LaCuO₃ [Ibca], (012) surface plane by r2SCAN+U → specific surface energy 0.75 J m-2